Cu on Sc's site in Sr2Sc2O5 [C2/m] was studied in the study of a defect (r2SCAN, against HSE06's band edges), where its ΔEf of the defect at midgap under optimal growth conditions for its formation equals 0.05 eV. Al_{Hf} in HfC2N4 [Pbcn, #60] was studied in the study of a defect (r2SCAN, against HSE06's band edges, with one trapped carrier's self-interaction removed), where its ΔEf of the defect at midgap under optimal growth conditions for its formation equals 1.42 eV. Within the study of a defect (r2SCAN, against HSE06's band edges), Cu_{i} in Cd4Se3S [Pmn21, #31] is found to have a ΔEf of the defect at midgap under optimal growth conditions for its formation of 0.63 eV and a midgap interstitial formation energy E_form relative to the elemental phase of 0.63 eV. Fe_{i} in β-As2Te3 was studied in the study of a defect (r2SCAN+rVV10, against HSE06's band edges), where its ΔEf of the defect at midgap under optimal growth conditions for its formation equals 1.39 eV and its midgap interstitial formation energy E_form relative to the elemental phase equals 0.88 eV. Within the study of a defect (r2SCAN, against HSE06's band edges), Ni_{i} in Zn3TeS2 [Cc, #9] is found to have a ΔEf of the defect at midgap under optimal growth conditions for its formation of 1.90 eV and a midgap interstitial formation energy E_form relative to the elemental phase of 1.90 eV. Na_{i} in velikite (SnHgCu2S4) was studied in the study of a defect (r2SCAN, against HSE06's band edges), where its ΔEf of the defect at midgap under optimal growth conditions for its formation equals 1.61 eV and its midgap interstitial formation energy E_form relative to the elemental phase equals -0.51 eV. Within the study of a defect (r2SCAN+rVV10, against HSE06's band edges), Ni_{Sb} in ScSb3Te6 [R-3m, #166] is found to have a ΔEf of the defect at midgap under optimal growth conditions for its formation of 0.87 eV. Within the study of a defect (r2SCAN+rVV10, against HSE06's band edges), Cr_{Sb} in Sb2Te3 [R-3m, #166] is found to have a ΔEf of the defect at midgap under optimal growth conditions for its formation of 0.10 eV and a defect formation energy at mid-gap on the lowest-energy site under the most favorable growth conditions of 0.10 eV. Within the study of a defect (r2SCAN, against HSE06's band edges, with one trapped carrier's self-interaction removed), Zn_{Al} in Al2CaO4-II is found to have a ΔEf of the defect at midgap under optimal growth conditions for its formation of 1.00 eV. Within the study of a defect (r2SCAN+rVV10, against HSE06's band edges), Zn_{i} in Sn3S4 [C2/m, #12] is found to have a ΔEf of the defect at midgap under optimal growth conditions for its formation of 0.03 eV and a midgap interstitial formation energy E_form relative to the elemental phase of -1.39 eV. Within the study of a defect (r2SCAN+rVV10, against HSE06's band edges), Pt_{Cd} in SnCdSbP [Cc, #9] is found to have a ΔEf of the defect at midgap under optimal growth conditions for its formation of 2.34 eV. H_{i} in GeI2 [R-3m, #166] was studied in the study of a defect (r2SCAN+rVV10, against HSE06's band edges), where its ΔEf of the defect at midgap under optimal growth conditions for its formation equals 1.74 eV. Within the study of a defect (r2SCAN+rVV10, against HSE06's band edges), Ge_{As} in stibioclaudetite (SbAsO3) is found to have a ΔEf of the defect at midgap under optimal growth conditions for its formation of 1.51 eV. Al_{Ti} in Ti2ON2 [P1, #1] was studied in the study of a defect (r2SCAN, against HSE06's band edges), where its ΔEf of the defect at midgap under optimal growth conditions for its formation equals 1.63 eV. Within the study of a defect (r2SCAN, against HSE06's band edges), Cl_{i} in SnHgCuAgTe4 [I-4, #82] is found to have a ΔEf of the defect at midgap under optimal growth conditions for its formation of 1.47 eV and a midgap interstitial formation energy E_form relative to the elemental phase of 0.10 eV. Within the study of a defect (r2SCAN+rVV10, against HSE06's band edges), H_{i} in ScSeBr [Pmmn, #59] is found to have a ΔEf of the defect at midgap under optimal growth conditions for its formation of 1.73 eV. Within the study of a defect (r2SCAN, against HSE06's band edges, with one trapped carrier's self-interaction removed), Ca_{i} in Mg2GeO4 [Fd-3m, #227] is found to have a ΔEf of the defect at midgap under optimal growth conditions for its formation of 5.51 eV and a midgap interstitial formation energy E_form relative to the elemental phase of 1.78 eV. F_{i} in Ti8SrBa7O24 [I4mm, #107] was studied in the study of a defect (r2SCAN, against HSE06's band edges), where its ΔEf of the defect at midgap under optimal growth conditions for its formation equals 2.82 eV and its midgap interstitial formation energy E_form relative to the elemental phase equals -0.54 eV. Sn_{Se} in Cd4TeSe3 [Pmm2, #25] was studied in the study of a defect (r2SCAN+rVV10, against HSE06's band edges), where its ΔEf of the defect at midgap under optimal growth conditions for its formation equals 1.75 eV. Within the study of a defect (r2SCAN+rVV10, against HSE06's band edges, with one trapped carrier's self-interaction removed), H_{i} in Ca4As3 [Pbam, #55] is found to have a ΔEf of the defect at midgap under optimal growth conditions for its formation of 0.86 eV. Ag_{Ga} in Ga7Te10 [R32, #155] was studied in the study of a defect (r2SCAN+rVV10, against HSE06's band edges), where its ΔEf of the defect at midgap under optimal growth conditions for its formation equals 0.54 eV. Within the study of a defect (r2SCAN+rVV10, against HSE06's band edges, with one trapped carrier's self-interaction removed), As_{Te} in AlMg2AgTe4 [I-42m, #121] is found to have a ΔEf of the defect at midgap under optimal growth conditions for its formation of 0.80 eV. F_{i} in AgGeSiP3 [Cm, #8] was studied in the study of a defect (r2SCAN, against HSE06's band edges), where its ΔEf of the defect at midgap under optimal growth conditions for its formation equals 1.46 eV and its midgap interstitial formation energy E_form relative to the elemental phase equals -2.68 eV. Within the study of a defect (r2SCAN+rVV10, against HSE06's band edges), v_{Cu} in chalcopyrite AlCuTe2 is found to have a ΔEf of the defect at midgap under optimal growth conditions for its formation of -0.58 eV.